AlMeCl2 adsorbed on bare RuAl(110), coverage 1.00 per nm², intact / rev-vdW-DF2 (remark: at best metastable, as a reacted form is lower in r2SCAN+rVV10) / closest bonding distance of adsorbate Al to surface Ru 2.69 Å
Ru(0001) with adsorbed Al(CH<sub>3</sub>)F / rev-vdW-DF2 (remark: some starts fell apart, so it may be short-lived) / shortest interfacial Al–Ru bond, adsorbate Al to surface Ru 2.54 Å / shortest interfacial C–Ru bond, adsorbate C to surface Ru 2.28 Å / Al–C bond distance in the adsorbate 2.23 Å / longest intra-adsorbate C-H bond length 1.11 Å / Al–F bond distance in the adsorbate 1.66 Å